First-principles data

β-iron monoboride(001) slab (Pnma), d_slab = 5.9 Å | LDA | magnetic moment per atom 0.82 μB/atom